Calculated properties

crystal  system  theory  remark  result
Sn-substituted perovskite SrTiO$_{3}$ (7 Sn on Ti sites per 8 formula units)  stress-free crystal modeled by one SQS with P-1 symmetry, pseudocubic lattice constants a ≤ b ≤ c  PBEsol on r2SCAN+rVV10 geometries  not checked against measurements  average a-axis dynamical effective charge of titanium 5.93 e; mean Born effective charge Z*$_{bb}$ of Ti 5.89 e; avg. Ti Born effective charge (BEC, cc component) 5.95 e; average a-axis dynamical effective charge of oxygen -2.36 e; mean Born effective charge Z*$_{bb}$ of O -2.37 e; avg. O Born effective charge (BEC, cc component) -2.38 e
Ga-doped anatase TiO$_{2}$ with 1 Ga on the Ti sublattice and 1 Li at interstitial sites per 8 f.u.  most stable arrangement identified, P222 cell fully relaxed at 0 GPa, ideal anatase axis convention with a ≤ b  PBEsol on r2SCAN+rVV10 geometries  not checked against measurements  average a-axis dynamical effective charge of titanium 6.39 e; mean Born effective charge Z*$_{bb}$ of Ti 6.39 e; avg. Ti Born effective charge (BEC, cc component) 5.49 e; average a-axis dynamical effective charge of gallium 3.82 e; mean Born effective charge Z*$_{bb}$ of Ga 3.82 e; avg. Ga Born effective charge (BEC, cc component) 3.92 e
anatase cell of 8 TiO$_{2}$ units with 1 In and 1 Sb occupying Ti positions  most stable arrangement identified, P1 cell fully relaxed at 0 GPa, ideal anatase axis convention with a ≤ b  PBEsol on r2SCAN+rVV10 geometries  not checked against measurements  average a-axis dynamical effective charge of titanium 6.09 e; mean Born effective charge Z*$_{bb}$ of Ti 6.00 e; avg. Ti Born effective charge (BEC, cc component) 5.30 e; average a-axis dynamical effective charge of indium 3.77 e; mean Born effective charge Z*$_{bb}$ of In 3.68 e; avg. In Born effective charge (BEC, cc component) 3.85 e
TiO$_{2}$:La,Cl (rutile, 1 La_Ti + 1 Cl_O in 8 f.u.)  Imm2 symmetry, lowest in energy of the configurations tested, relaxed at zero stress, axes as in ideal rutile (a ≤ b)  PBEsol on r2SCAN+rVV10 geometries  not checked against measurements  average a-axis dynamical effective charge of titanium 5.30 e; mean Born effective charge Z*$_{bb}$ of Ti 5.30 e; avg. Ti Born effective charge (BEC, cc component) 6.09 e; average a-axis dynamical effective charge of lanthanum 4.43 e; mean Born effective charge Z*$_{bb}$ of La 4.43 e; avg. La Born effective charge (BEC, cc component) 5.73 e
Zr-substituted perovskite SrTiO$_{3}$ (1 Zr on Ti sites per 4 formula units)  P1 phase, (001) film, biaxial strain of +2%, a ≤ b in pseudocubic notation  PBEsol on r2SCAN+rVV10 geometries  not checked against measurements; for one orientation of the dopants  average a-axis dynamical effective charge of titanium 5.90 e; mean Born effective charge Z*$_{bb}$ of Ti 5.90 e; avg. Ti Born effective charge (BEC, cc component) 6.58 e; average a-axis dynamical effective charge of oxygen -2.86 e; mean Born effective charge Z*$_{bb}$ of O -2.86 e; avg. O Born effective charge (BEC, cc component) -3.02 e
rutile TiO2 with 2 Si for Ti in 8 formula units  one quasi-random cell, stress-free, space group Cm, the ideal rutile cell's axes a ≤ b  PBEsol on r2SCAN+rVV10 geometries  not checked against measurements  average a-axis dynamical effective charge of titanium 5.71 e; mean Born effective charge Z*$_{bb}$ of Ti 5.71 e; avg. Ti Born effective charge (BEC, cc component) 6.82 e; average a-axis dynamical effective charge of silicon 4.23 e; mean Born effective charge Z*$_{bb}$ of Si 4.23 e; avg. Si Born effective charge (BEC, cc component) 5.33 e
Ba-substituted perovskite SrTiO$_{3}$ (3 Ba on Sr sites per 4 formula units)  lowest arrangement found, (001) film clamped to the lattice of SrVO3, space group P4mm, pseudocubic axes a ≤ b  PBEsol on r2SCAN+rVV10 geometries  not checked against measurements; functionals give different forms of the perovskite cell; for one orientation of the dopants  average a-axis dynamical effective charge of titanium 6.86 e; mean Born effective charge Z*$_{bb}$ of Ti 6.86 e; avg. Ti Born effective charge (BEC, cc component) 4.52 e; average a-axis dynamical effective charge of oxygen -3.19 e; mean Born effective charge Z*$_{bb}$ of O -3.19 e; avg. O Born effective charge (BEC, cc component) -2.47 e
anatase TiO2 with 4 Ta for Ti and 1 Ti vacancy in 12 formula units  lowest arrangement found, stress-free, space group P1, the ideal anatase cell's axes a ≤ b  PBEsol on r2SCAN+rVV10 geometries  not checked against measurements  average a-axis dynamical effective charge of titanium 6.43 e; mean Born effective charge Z*$_{bb}$ of Ti 5.85 e; avg. Ti Born effective charge (BEC, cc component) 5.55 e; average a-axis dynamical effective charge of tantalum 6.89 e; mean Born effective charge Z*$_{bb}$ of Ta 7.97 e; avg. Ta Born effective charge (BEC, cc component) 6.25 e
(001) SrTiO$_{3}$/CaHfO$_{3}$ perovskite SL  1 and 1 cation planes in turn, stress-free, space group Pc, pseudocubic axes a ≤ b  PBEsol on r2SCAN+rVV10 geometries  not checked against measurements  average a-axis dynamical effective charge of titanium 6.03 e; mean Born effective charge Z*$_{bb}$ of Ti 6.03 e; avg. Ti Born effective charge (BEC, cc component) 5.80 e; average a-axis dynamical effective charge of hafnium 5.69 e; mean Born effective charge Z*$_{bb}$ of Hf 5.69 e; avg. Hf Born effective charge (BEC, cc component) 6.31 e
anatase TiO$_{2}$ with 1 Ti replaced by Zn plus 1 Zn interstitial per 8 f.u.  most stable arrangement identified, P1 cell fully relaxed at 0 GPa, ideal anatase axis convention with a ≤ b  PBEsol on r2SCAN+rVV10 geometries  not checked against measurements  average a-axis dynamical effective charge of titanium 6.19 e; mean Born effective charge Z*$_{bb}$ of Ti 5.87 e; avg. Ti Born effective charge (BEC, cc component) 5.44 e; average a-axis dynamical effective charge of zinc 2.33 e; mean Born effective charge Z*$_{bb}$ of Zn 2.32 e; avg. Zn Born effective charge (BEC, cc component) 2.58 e
Ca-substituted perovskite SrTiO$_{3}$ (5 Ca on Sr sites per 8 formula units)  single quasirandom supercell, fully relaxed at zero pressure, Pm phase, pseudocubic lattice parameters a ≤ b ≤ c  PBEsol on r2SCAN+rVV10 geometries  not checked against measurements  average a-axis dynamical effective charge of titanium 7.00 e; mean Born effective charge Z*$_{bb}$ of Ti 6.74 e; avg. Ti Born effective charge (BEC, cc component) 6.88 e; average a-axis dynamical effective charge of oxygen -3.15 e; mean Born effective charge Z*$_{bb}$ of O -3.08 e; avg. O Born effective charge (BEC, cc component) -3.13 e
anatase-phase TiO$_{2}$  (100) film at -2% biaxial strain, space group Imma, the ideal anatase cell's axes  PBEsol on r2SCAN+rVV10 geometries  not checked against measurements  average a-axis dynamical effective charge of titanium 6.32 e; mean Born effective charge Z*$_{bb}$ of Ti 6.82 e; avg. Ti Born effective charge (BEC, cc component) 5.68 e; average a-axis dynamical effective charge of oxygen -3.16 e; mean Born effective charge Z*$_{bb}$ of O -3.41 e; avg. O Born effective charge (BEC, cc component) -2.84 e